Formula & Case & Functional & Remark & Result \\
\hline
monoclinic hafnium(IV) oxide & $\mathrm{H_{i}}$–$\mathrm{La_{Hf}}$ complex, charge -1, spin 1/2, about C1 symmetry, nucleus: Hf with 7 O at 2.05 to 2.26 Å, 3.46 Å from the atom with the most spin & r2SCAN on HSE06 geometries & this charge is never the stable one & N↑ − N↓ in the atom's Voronoi cell 0.019 electrons \\
non-crystalline silicon oxycarbide containing 9 atom % C but no H (simulation cell Si$_{42}$C$_{10}$O$_{64}$) & reaction Si-C + HF → Si-F + H-C of one molecule with one Si-C bond, at one 1.98 Å bond picked for a low product, with the attacked Si bonded to 3 O and 1 C, and the leaving C to 4 Si at angles of 108°, 108° and 120° to the bond & r2SCAN+rVV10 & barely checked against measurements; the glass is a bond-switching model; probably about 0.2 eV too low, to judge by coupled cluster on molecules & transition-state energy relative to the gas-phase molecule and pristine glass 1.40 eV; E$_a$ (from the molecule's lowest state next to the bond) 2.01 eV \\